DFT results

Compound, Symmetry, Case, Theory, Remark, Result
yttrium aluminum garnet (Y3Al5O12), -, potassium incorporated on the yttrium sublattice, r2SCAN with HSE06 band edges, a further charge may be stable, highest stable defect charge state 0.00 e; lower end of the stable charge-state range -2 e
cubic La2O3, Ia-3, interstitial Cu, DFT-HSE06, a lower state may be missing; the carriers may be the host's own; a further charge may be stable; this method missed its lab check, highest stable defect charge state 3 e
ordered Mg0.75Cd0.25Te, P-43m, "molybdenum interstitial, atomically ordered alloy", DD-RSH-CAM, a lower state may be missing; a further charge may be stable; this method missed its lab check, highest stable defect charge state 3 e
ordered AlSb0.125As0.875, F-43m, "tin incorporated on the antimony sublattice, atomically ordered alloy", r2SCAN with HSE06 band edges, a further charge may be stable; this method missed its lab check, highest stable defect charge state 0.00 e; lower end of the stable charge-state range -1 e
alpha-GeSe, Pnma, silicon incorporated on the selenium sublattice, r2SCAN+rVV10 with HSE06 band edges, a charge may not be stable; a further charge may be stable, highest stable defect charge state 2 e
Ga7AlAs8, F-43m, "Ca on Al's site, an ordered alloy", DFT-HSE06, not checked against measurements, highest stable defect charge state 0.00 e; lower end of the stable charge-state range -1 e
Dy2O3, Ia-3, "nickel incorporated on the dysprosium sublattice, at the 8a Wyckoff position with 6 O nearest neighbours, average distance 2.28 Å", DFT-HSE06, a further charge may be stable; this method missed its lab check, highest stable defect charge state 1 e; lower end of the stable charge-state range -2 e
B4C, Cm, silver interstitial, r2SCAN with HSE06 band edges, a lower state may be missing, highest stable defect charge state 1 e
rutile MgF2, -, bismuth incorporated on the magnesium sublattice, DD-RSH-CAM, the carriers may be the host's own; a charge may not be stable, highest stable defect charge state 3 e
Al7BN8, Cm, "nickel interstitial, atomically ordered alloy", r2SCAN with HSE06 band edges, a lower state may be missing; a charge may not be stable, highest stable defect charge state 4 e
ordered InAs0.25P0.75, P-43m, "potassium interstitial, atomically ordered alloy", r2SCAN+rVV10 with HSE06 band edges, a lower state may be missing, highest stable defect charge state 1 e; lower end of the stable charge-state range 0.00 e
argutite (GeO2), -, argon interstitial, r2SCAN with HSE06 band edges, the carriers may be the host's own; a lower state may be missing; the guest may have taken a host atom's site, highest stable defect charge state 2 e
ordered Ga0.75Al0.25P, P-43m, "potassium incorporated on the gallium sublattice, atomically ordered alloy", r2SCAN with HSE06 band edges, a further charge may be stable, highest stable defect charge state 1 e; lower end of the stable charge-state range -2 e
diamond cubic Si, -, substitutional nickel, DFT-HSE06, this method missed its lab check, highest stable defect charge state 1 e
zincblende ZnS, -, silicon incorporated on the sulfur sublattice, DD-RSH-CAM, a further charge may be stable, highest stable defect charge state 4 e; lower end of the stable charge-state range -2 e
ferroelectric LiNbO3, R3c, erbium incorporated on the niobium sublattice, r2SCAN with HSE06 band edges, a further charge may be stable, highest stable defect charge state 0.00 e; lower end of the stable charge-state range -2 e
MgZnSe2, P-4m2, "Te on Se's site, an ordered alloy", DD-RSH-CAM, -, highest stable defect charge state 2 e; lower end of the stable charge-state range 0.00 e
tetragonal PbTiO3, -, calcium incorporated on the titanium sublattice, DFT-HSE06, a further charge may be stable, highest stable defect charge state 0.00 e; lower end of the stable charge-state range -2 e
ordered In0.5Al0.5P, P-4m2, chromium incorporated on the indium sublattice, DFT-HSE06, this method missed its lab check, highest stable defect charge state 1 e
GaAlSb2, P-4m2, "Ag on Al's site, an ordered alloy", r2SCAN+rVV10 with HSE06 band edges, a charge may not be stable; a further charge may be stable, highest stable defect charge state 0.00 e
ordered Mg0.25Zn0.75Se, P-43m, "silver incorporated on the zinc sublattice, atomically ordered alloy", r2SCAN with HSE06 band edges, a further charge may be stable; this method missed its lab check, highest stable defect charge state 0.00 e; lower end of the stable charge-state range -1 e
InAl3P4, P-43m, "Pd on Al's site, an ordered alloy", r2SCAN with HSE06 band edges, a charge may not be stable, highest stable defect charge state 2 e
ordered AlSb0.75As0.25, P-43m, "lead incorporated on the aluminum sublattice, atomically ordered alloy", r2SCAN+rVV10 with HSE06 band edges, this method missed its lab check, highest stable defect charge state 1 e
ZrO2, P4_2/nmc, yttrium incorporated on the zirconium sublattice, r2SCAN with HSE06 band edges, this method missed its lab check, highest stable defect charge state 1 e; lower end of the stable charge-state range -1 e
ordered Sc0.125Al0.875N, Cm, "bromine incorporated on the nitrogen sublattice, ordered alloy, Wyckoff position 2a, coordinated by 4 Al at an average distance of 1.94 Å", DD-RSH-CAM, a further charge may be stable, highest stable defect charge state 2 e
As2Se3, C2/m, "strontium incorporated on the arsenic sublattice, 4i Wyckoff site, 3 Se neighbours, mean distance 2.47 Å", r2SCAN+rVV10 with HSE06 band edges, this method missed its lab check, highest stable defect charge state 0.00 e; lower end of the stable charge-state range -1 e
ordered Mg0.125Zn0.875Se, F-43m, "scandium incorporated on the magnesium sublattice, atomically ordered alloy", DD-RSH-CAM, a further charge may be stable; this method missed its lab check, highest stable defect charge state 1 e; lower end of the stable charge-state range 0.00 e
rock-salt PbSe, Fm-3m, Nb on Pb's site, r2SCAN+rVV10 with HSE06 band edges, a further charge may be stable; this method missed its lab check, highest stable defect charge state 3 e; lower end of the stable charge-state range 1 e
ordered Mg0.5Zn0.5O, Pmc2_1, "sodium incorporated on the zinc sublattice, atomically ordered alloy", r2SCAN with HSE06 band edges, a further charge may be stable; this method missed its lab check, highest stable defect charge state 0.00 e; lower end of the stable charge-state range -1 e
ceria (CeO2), Fm-3m, rhodium incorporated on the cerium sublattice, DD-RSH-CAM, a further charge may be stable, highest stable defect charge state 7 e; lower end of the stable charge-state range -3 e
rhombohedral Bi2Se3, R-3m, lead incorporated on the bismuth sublattice, DD-RSH-CAM, this method missed its lab check, highest stable defect charge state 0.00 e; lower end of the stable charge-state range -1 e
ordered In0.75Al0.25As, P-43m, "beryllium incorporated on the indium sublattice, atomically ordered alloy", r2SCAN+rVV10 with HSE06 band edges, this method missed its lab check, highest stable defect charge state 0.00 e; lower end of the stable charge-state range -1 e